In1 N2 Sc3 Ti2 Zn2 in Fmmm, orthorhombic by PET-OMat-S (machine-learned potential) -> G<sub>VRH</sub> 62.64 GPa, E<sub>Hill</sub> 156.6 GPa, ω<sub>max</sub>(Γ) of the simulation cell 526.9 cm⁻¹, ν<sub>H</sub> 0.250, speed of sound (longitudinal, polycrystalline) 6.067 km/s, transverse elastic wave velocity in the polycrystal 3.502 km/s